Computed values

At the r2SCAN on HSE06 geometries level, Nb on Zr's site next to a vacancy of O in monoclinic ZrO2 [P21/c] (charge -1, spin 1, on the O site with 4 Zr at a mean 2.21 Å, about C1 symmetry, nucleus: Zr with 6 O at 2.08 to 2.20 Å, 3.31 Å from the atom with the most spin) shows a net spin on the atom (in its Voronoi cell) of 0.057 electrons.
According to DD-r2SCAN, the W–Zn complex (W_In–Zn_Ga) in IGZO [#10] (with an ordered cation distribution, In sublattice site surrounded by 6 O at 2.19 Å on average, net spin moment 0 μB when the charge is +2 and 1 μB when it is +1) (remark: such values missed their lab check) has a relaxation energy (charge +2, from the geometry of charge +1) of 1.17 eV, a Huang Rhys factor (charge +2, from the geometry of charge +1) of 55, an effective phonon energy (charge +2, along the +2/+1 configuration coordinate) of 18 meV, a relaxation energy (charge +1, from the geometry of charge +2) of 1.26 eV, a Huang Rhys factor (charge +1, from the geometry of charge +2) of 62 and an effective phonon energy (charge +1, along the +2/+1 configuration coordinate) of 17 meV.
At the TASK on r2SCAN geometries level, crystalline GaAs (F-43m) containing 6.25 Hf_Ga impurities per hundred Ga sites (1.4×10²¹ cm⁻³) (periodic charge-neutral doping, pristine r2SCAN lattice constants, SOC not included) (remark: not checked against measurements) shows a mean energy of the lowest majority-spin Hf d level in the conduction band (above the valence band edge) of 2.78 eV, a bottom of the lowest majority-spin Hf d level in the conduction band (above the valence band edge) of 2.47 eV, a top of the lowest majority-spin Hf d level in the conduction band (above the valence band edge) of 2.98 eV, a filling of the lowest majority-spin Hf d level in the conduction band of 0.0 % and a share on Hf of the lowest majority-spin Hf d level in the conduction band of 33 %.
According to optB88-vdW on rev-vdW-DF2 geometries, an ordered monolayer of the carboxylic acid C12H22O2 (R-COOH → RCOO* + H*, R = undec-10-enyl, H* on a surface anion) on bare monoclinic WO3(001) (1.84 molecules per nm², 1 per cell) (remark: not checked against measurements; protons moved, so the layer isn't quite the equation's product) has a reaction energy per molecule (from the uncoated surface and the gas, negative if favourable) of -2.41 eV.
At the rev-vdW-DF2 level, complex of F_S and an adjacent in-plane V_S in a free-standing 2H-phase WS2 monolayer (remark: such values missed their lab check) shows a transition level above valence band (+1/0) of 0.71 eV, a transition level below conduction band (+1/0) of 1.16 eV, a transition level relative to the vacuum level (+1/0) of -5.22 eV, a transition level above valence band (0/-1) of 1.57 eV, a transition level below conduction band (0/-1) of 0.30 eV and a transition level relative to the vacuum level (0/-1) of -4.36 eV.
According to HSE06 ΔSCF, a Si atom (bonded to 4 N at 1.71 to 1.78 Å; 3.4 Å from the defect's centre; 3.2 Å into the amorphous Si3N4 from the interface at the N face (000-1) of GaN) at an N vacancy (charge +3; 4.0 Å into the amorphous Si3N4 from the interface at the N face (000-1) of GaN) in a stack of Si3N4 on the polar planes of GaN (remark: atoms' shifts narrowly missed their lab check; one small model of the interface; the frozen core made Si's shifts 12% too large in test molecules) has a core-level Si 2p binding-energy shift (relative to the same atom without the defect) of 1.75 eV.
According to G0W0@ωB97X-D3(BJ)//ωB97X-D3(BJ), gaseous WOCl4(thf) (name: tetrachlorooxo(tetrahydrofuran)tungsten) (remark: not checked against measurements) has a binding energy of occupied level 1 (counted from the highest, with levels of like energy grouped) of 10.6 eV, a binding energy of occupied level 2 (counted from the highest, with levels of like energy grouped) of 11.0 eV, a binding energy of occupied level 3 (counted from the highest, with levels of like energy grouped) of 11.3 eV, a binding energy of occupied level 4 (counted from the highest, with levels of like energy grouped) of 11.4 eV, a binding energy of occupied level 5 (counted from the highest, with levels of like energy grouped) of 11.9 eV and a binding energy of occupied level 6 (counted from the highest, with levels of like energy grouped) of 12.8 eV.
At the LAK on r2SCAN geometries level, an H atom (neighbours In at 1.83 Å (which has 5 O), In at 1.97 Å (4 O); nearest O at 2.79 and 2.79 Å) at an O vacancy holding one H (charge 0; as H on metal; the missing O was bonded to 3 In; nearest metals In at 2.0 Å, In at 2.1 Å, In at 2.1 Å, Ga at 3.5 Å and In at 3.8 Å) in amorphous indium gallium zinc oxide with an atomic ratio of In:Ga:Zn = 3:1:1 (remark: not checked against measurements; a learned potential made the glass; it may ionize in a larger cell; this form is never the stable one in HSE06) shows an isotropic ¹H hyperfine coupling of 98 MHz, a principal ¹H hyperfine value (smallest in size) of 95.0 MHz, a principal ¹H hyperfine value (middle in size) of 96.0 MHz and a principal ¹H hyperfine value (largest in size) of 103 MHz.
According to PBEsol ΔSCF on HSE06 geometries, a Si atom (bonded to 1 H at 1.42 Å and 3 N at 1.76 to 1.79 Å; 2.7 Å from the defect's centre; 2.2 Å into the amorphous Si3N4 from the interface at the metal face (0001) of Al0.25Ga0.75N) at interstitial H (charge -1; 0.9 Å into the amorphous Si3N4 from the interface at the metal face (0001) of Al0.25Ga0.75N) in a stack of Si3N4 on the polar planes of Al0.25Ga0.75N (remark: atoms' shifts narrowly missed their lab check; one small model of the interface; a bond of the stack has broken; the frozen core made Si's shifts 12% too large in test molecules) has a core-level Si 2p binding-energy shift (relative to the same atom without the defect) of -1.71 eV, an initial-state part of the Si 2p shift (relative to the same atom without the defect) of -1.91 eV and a final-state (screening) part of the Si 2p shift (relative to the same atom without the defect) of 0.20 eV.
According to harmonic transition-state theory on r2SCAN+rVV10//rev-vdW-DF2, the reaction Ru(EtCp)2* → Ru(cyclo[C(CH2CH3)CCHCHCH])(EtCp)* + H* on Ru(10-15) precovered with 5.9 O per nm² (slab area 1.69 × 10⁻¹⁴ cm² per cell) (remark: the same calculation in rev-vdW-DF2 missed its lab check on clean surfaces' barriers; the layer rearranges into a higher form than its reference, and a lower one may exist; an adsorbate's ring lies on the surface, and has nearly left its metal; an adsorbed state may be short-lived; the search may have missed a lower arrangement of the layer; may be too fast, as any rise to the separated fragments isn't counted) has a log10 of the forward rate constant in s⁻¹ (200 °C) of 5.5, a log10 of the forward rate constant in s⁻¹ (300 °C) of 6.9 and a log10 of the forward rate constant in s⁻¹ (400 °C) of 7.9.
At the optB88-vdW//rev-vdW-DF2 level, the reaction Cu(P(CH3)3)(Cp)* → Cu(P(CH3)3)* + (Cp)* on Al-terminated θ-CuAl2(001) precovered with 16.4 H per nm² (slab area 1.83 × 10⁻¹⁴ cm² per cell) (remark: the same calculation in rev-vdW-DF2 missed its lab check on clean surfaces' barriers; the saddle has no imaginary mode on a rigid slab; the surface itself rearranges; may include a further rebuilding of the surface) shows an energy of the transition state less that on the clean surface, both relative to the gas of 1.13 eV.
At the HSE level, the Be–vacancy complex (Be_B–V_B) in cubic boron arsenide [#216] (lowest formation energy configuration for each q) (remark: the spin is unsure; not checked against measurements) shows a relaxation volume (charge 0) of 3.1 Å³, a slope of the formation energy with tensile biaxial strain in the (001) plane (charge 0, minimum over orientations) of -126 meV/%, a slope of the formation energy with tensile biaxial strain in the (001) plane (charge 0, maximum over orientations) of 122 meV/%, a slope of the formation energy with tensile strain under uniaxial stress along [110] (charge 0, minimum over orientations) of -70 meV/% and a slope of the formation energy with tensile strain under uniaxial stress along [110] (charge 0, maximum over orientations) of 117 meV/%.
According to r2SCAN+rVV10 with HSE06 band edges, the P interstitial (P_i) in rhombohedral bismuth telluride (remark: a lower state may be missing; a further charge may be stable; this method missed its lab check) has a highest stable charge of 3 e and a lowest stable charge of -1 e.
According to HSE, interstitial O near the a-HfO2/a-InGaZnO4 interface (depth of 4.5 Å in amorphous InGaZnO4 from interface 2, 2 O neighbor(s) in charge state +2, 1 In and 2 Zn neighbor(s) in charge state -2) (remark: one site in one model; a metastable level; the glass itself may hold the carrier; its depth differs with its charge; this method missed its lab check; includes rebonding) has a mass-weighted displacement ΔQ between the charge states (0/-1) of 14.3 amu^½ Å.
At the r2SCAN+rVV10 level, a single Pt adatom on Ti(0001) under 1.5% of biaxial compression (remark: not checked against measurements) shows a hopping diffusion barrier in the easiest direction of 0.188 eV.
According to r2SCAN on r2SCAN+rVV10 geometries, the reaction Si-O + HCl → Si-Cl + H-O of one molecule with one Si-O bond in amorphous SiO2 of low density (at one 1.64 Å bond picked for a low product, with the attacked Si bonded to 4 O, and the leaving O to 2 Si at an angle of 134° to the bond) (remark: not checked against measurements; the glass is a bond-switching model) has an energy of the molecule beside the bond before it reacts (relative to the free gas and the empty glass) of -0.14 eV.
At the binary-encounter-Bethe (BEB) theory on G0W0 levels//ωB97X-D3(BJ) level, gaseous AlCl(AsH3) (name: (arsine)chloroaluminium) (remark: this method missed its lab check) shows a peak total electron-impact ionization cross section of 13.0 Å².
At the r2SCAN on HSE06 geometries level, a Ti dopant on a Hf site (Ti_Hf) in zircon-type hafnium silicate (charge -2, spin 1, about Cs symmetry, nucleus: O with 1 Si at 1.60 Å, 1 Hf at 2.12 Å and 1 Ti at 2.12 Å, 2.12 Å from the atom with the most spin) (remark: in a test radical the isotropic part was over 25% off the all-electron value) shows an isotropic ¹⁷O hyperfine coupling a of 2.67 MHz and an axial ¹⁷O hyperfine coupling b (A∥ = a + 2b) of 0.02 MHz.
According to r2SCAN+rVV10, an O dangling bond (backed by one Si) with added H near the interface of amorphous SiO2 on monolayer MoS2 (0.7 Å deep in a-SiO2, measured from interface 2) (remark: one site in one model; includes a wider rearrangement of the stack; a lower structure may be missing; the same calculation in HSE06 missed its lab check) has a binding energy (positive if bound) relative to a free H atom (Fermi level at mid-gap of monolayer MoS2) of 4.64 eV and a binding energy (positive if bound) relative to a free H atom (Fermi level at the CBM of monolayer MoS2) of 3.77 eV.
At the rev-vdW-DF2 level, Pd in place of one Si atom in the top plane of the Si-terminated IrSi(011) surface (axes b < a < c) (remark: this method missed its lab check on pure metals) shows a substitution energy (Pd taken from solid Pd, Si returned to solid Si) of 1.91 eV.
According to GGA-PBEsol, Lu-doped m-HfO2 (P21/c), 6.25 cat% Lu, with 1.56% compensating O vacancies (epitaxially strained to the (111) plane of the polar phase at -2% biaxial strain, in its own lowest-energy orientation, single Hf30Lu2O63 SQS) (remark: not checked against measurements; the monoclinic phase is strongly distorted) has a mean static permittivity (at fixed strain) of 21.2, a static permittivity normal to the film (at fixed strain, with its long axis at about 55° to the film's normal, its twofold axis at about 55° to the film's normal and the normal within its acute angle) of 21.2, a mean optical permittivity of 4.90, a lowest principal static permittivity (at fixed strain) of 15.8, a middle principal static permittivity (at fixed strain) of 20.8 and a highest principal static permittivity (at fixed strain) of 27.2.
According to DD-PBE0 on HSE06 geometries, the As–Sc complex (As_N–Sc_Ga) in wurtzite gallium nitride [#186] (charge +2, spin 1, about Cs symmetry, nucleus: Ga with 3 N at 1.89 to 1.91 Å and 1 As at 2.41 Å, 2.41 Å from the atom with the most spin, mean of 2 alike) (remark: the isotropic part lacks core polarization) has an isotropic ⁶⁹Ga hyperfine coupling a of -72.2 MHz and an axial ⁶⁹Ga hyperfine coupling b (A∥ = a + 2b) of 14.2 MHz.
According to HSE06 on r2SCAN geometries, a Zn atom (bonded to 4 O; 3.91 Å from the defect) at an O vacancy (charge +2; the missing O was bonded to 1 In and 3 Zn; nearest metals Zn at 2.5 Å, In at 2.8 Å, Zn at 2.9 Å, Zn at 3.0 Å and Zn at 3.1 Å) in non-crystalline In-Zn oxide of metal composition In:Zn = 1:2 (remark: such values missed their lab check; a learned potential made the glass) has a quadrupole coupling C_Q of ⁶⁷Zn of 26.2 MHz.
According to HSE, Hf on Al's site next to S on N's site in wurtzite AlN [P63mc] (in its lowest form at each charge) (remark: not checked against measurements) has a relaxation volume (charge 0) of 21.1 Å³, a slope of the formation energy with tensile biaxial strain in the (001) plane (charge 0) of -428 meV/% and a slope of the formation energy with tensile strain under uniaxial stress along [100] (charge 0) of -152 meV/%.